{"formula": "polar orthorhombic (Pca21) HfO2 with Sc on 6.25% of the cation sites and compensating vacancies on 1.56% of the O sites", "case": "biaxially strained (-1%) (001) film, single Hf30Sc2O63 SQS, coherent polarization reversal, O-crossing path through Pbcm (cation planes traversed)", "xc": "LDA", "remark": "not checked against measurements", "switching barrier [meV per formula unit]": 156.5, "energy of the reversed state relative to the start, with the dopants left in place [meV per formula unit]": 1.7, "spontaneous polarization (half the charge switched along c) [μC/cm²]": 67.0}
{"formula": "amorphous gallium zinc oxide with an atomic Ga:Zn ratio of 5:1", "case": "O atom (bonded to 3 Ga at 1.82 to 1.98 Å) (the higher in coupling of 2 such), defect-free, melt-quenched sample 6", "xc": "LAK on r²SCAN geometries", "remark": "such values missed their lab check; a learned potential made the glass", "quadrupole coupling C_Q of ¹⁷O [MHz]": 5.42}
{"formula": "interstitial O in the subsurface of Al/Rh-terminated RhAl(110)", "case": "1.3 O atoms/nm², lowest-energy site within 2.15 Å below the surface", "xc": "rev-vdW-DF2", "largest displacement of a host atom [Å]": 0.79, "strain energy of the host lattice [eV]": 2.01}
{"formula": "clean InAs(001) beta2(2x4)", "case": "reaction GaCl3(g) → GaCl2* + Cl* (dissociative adsorption; GaCl2 goes to the As atom and Cl to the In atom) at a threefold atom at the trench's edge and the dimer atom that it bears (bare In and bare As), 2.96 nm² surface cell", "xc": "transition-state theory on r²SCAN+rVV10", "remark": "this method missed its lab check on barriers; a lower path may exist", "log10 of the rate constant of crossing the barrier in s⁻¹ (from the adsorbed state, 400 °C)": 8.0, "log10 of the rate constant of crossing the barrier in s⁻¹ (from the adsorbed state, 550 °C)": 8.9, "log10 of the rate constant of crossing the barrier in s⁻¹ (from the adsorbed state, 700 °C)": 9.5}
{"formula": "amorphous gallium zinc oxide with an atomic Ga:Zn ratio of 2:1", "case": "O atom (bonded to 2 Ga and 1 Zn; 2.86 Å from the defect) at interstitial H (charge -1; as H on metal; nearest metals Ga at 1.5 Å, Ga at 2.6 Å, Ga at 2.8 Å, Ga at 3.1 Å and Zn at 3.1 Å)", "xc": "HSE06 on r²SCAN geometries", "remark": "such values missed their lab check; a learned potential made the glass; usually not the lowest form at this charge; includes a lasting rearrangement of the glass", "quadrupole coupling C_Q of ¹⁷O [MHz]": 4.91}
{"formula": "intermediate of the gas-phase ligand exchange Ta(N(CH3)2)5 + SiH2Cl2 → TaH(N(CH3)2)4 + SiHCl2N(CH3)2", "case": "2S+1 = 1, both reactant-side and product-side bonds present", "xc": "PBE0-D3(BJ)//ωB97X-D3(BJ)", "remark": "not checked against measurements", "enthalpy at 298 K relative to the separated reactants [kJ/mol]": -30.4}
{"formula": "hydroxylated w-ZnO(10-10), 3.0 OH_t + 3.0 OH_b + 3.0 H2O per nm²", "case": "surface Zn atom (bonded to 3 O, and to Cl of the adsorbate; 1.6 Å below the adsorbate-free surface's top heavy atom) beside reacted SiMe3Cl (split into C3H10OSi (with OH from the slab, with no bond to the surface) and Cl (on Zn)), adsorbed at an areal density of 0.75/nm²", "xc": "r²SCAN ΔSCF on r²SCAN+rVV10 geometries", "remark": "its lab check passed, but had no case like this; other products may be lower", "core-level Zn 2p3/2 binding-energy shift (relative to the substrate's own line) [eV]": 0.60, "initial-state part of the Zn 2p3/2 shift (relative to the substrate's own line) [eV]": 0.46, "final-state (screening) part of the Zn 2p3/2 shift (relative to the substrate's own line) [eV]": 0.14}
{"formula": "bixbyite In2O3", "sg": "Ia-3", "case": "N atom occupying an O lattice site paired with an O vacancy defect, net spin moment: 1 μB for charge +2, 0 μB for charge +1, metastable defect configuration for charge +2", "xc": "r2SCAN", "remark": "one charge is never the lowest (negative U); the host also self-traps holes; from an extrapolated curve; such barriers missed their lab check, and real ones can be far lower", "Marcus capture barrier (hole capture at charge +1) [eV]": 0.08}